DFT results

formula, space group, case, method, remark, result
"HNMe2 adsorbed on chlorinated α-Al2O3(0001), with 5.1 terminal Cl and 5.1 bridging OH per nm²", -, "coverage 0.73 per nm², reacted: C2H8N (with H from the surface, unbound)", r2SCAN+rVV10, not checked against measurements; other products may be lower, E_ads for reactive adsorption from the gas phase (negative if exothermic) -2.11 eV
monoclinic HfO2, "P2_1/c, no. 14", "complex of indium on the hafnium site and lutetium on the hafnium site (In_Hf–Lu_Hf), net spin 1 μB at charge -1 and 0 μB at charge -2, in a metastable form at charge -2", HISS, one charge is never the lowest (negative U); the pair isn't bound at some charges; this method missed its lab check, E(1-/2-) - E_VBM 1.56 eV; E_CBM - E(1-/2-) 5.02 eV